DFT results

Calculations on RbLu2ScO5 [R3m, rhombohedral] with G0W0 with spin-orbit coupling yield a theoretical energy gap of 5.53 eV.
With PBE, we obtain for Th2Zn17-type Sm2Zn17 (remark: 4f levels left out) a theoretical energy gap of 0.00 eV.
Calculations on WI2Cl4 [P-1] with HSEsol yield a theoretical energy gap of 0.72 eV.
With HSE06, we obtain for Ba2AuN [R-3m, rhombohedral] a theoretical energy gap of 1.02 eV.
With HSE06, we obtain for CsPS3 [R3, rhombohedral] a theoretical energy gap of 3.68 eV.
Calculations on La3SbO3F3 [R-3m, rhombohedral] with HSE06 yield a theoretical energy gap of 1.87 eV.
Calculations on BiBr [C2/m] with HSE06 yield a theoretical energy gap of 1.44 eV.
Calculations on Li2Mg3CuAs3 [P3m1, trigonal] with r2SCAN yield a theoretical energy gap of 1.11 eV.